DFT results

[MACE-MPA-0 (machine-learned potential)] Co₄Ni₃Ru (space group #10): atomic volume = 11.4 Å³/atom
[r²SCAN] Mg3Zn4Se7 (space group R3m): Debye temperature derived from elastic moduli = 265.7 K
[HSE] MgSn₂ZnTe₄ (space group #25): crystal density = 4.875 g/cc, average distance from each atom to its closest neighbor = 2.792 Å, unit-cell edge length a = 4.596 Å, cell length b = 8.612 Å, cell parameter along the c axis = 7.209 Å, mean distance d_avg of the 4 nearest atoms from the Sn site = 3.077 Å
[GGA-PBEsol] TiMn₅Ge₂ (space group #115), pressure: 12 GPa: density of states N(E) averaged over approximately E_F ± 0.2 eV = 1.052 states/eV per atom, spin polarization around the Fermi energy = 13.17 %, largest local magnetic moment (spin contribution) = 0.386 μB
[r²SCAN] Na₂MnI₆ (space group #225): crystal density = 4.183 g/cc, average distance from each atom to its closest neighbor = 2.978 Å, unit-cell edge length a = 11.11 Å, mean distance d_avg of the 12 nearest atoms from the Na site = 3.927 Å
[DFT-LDA] 1T-Nb₂CS₂, pressure: 1.5 GPa: theoretical band-gap energy = 0.00 eV; vs lab value: Nb2CS2 (MXene) at ambient pressure: band gap = 0 eV (a metal, no gap)
[TASK] Ba₂PtCuSb₂ (space group #187): theoretical band-gap energy = 0.00 eV
[r2SCAN+rVV10] AsSb₂Te₄ (space group #166): density of states N(E) averaged over approximately E_F ± 0.2 eV = 0.503 states/eV per atom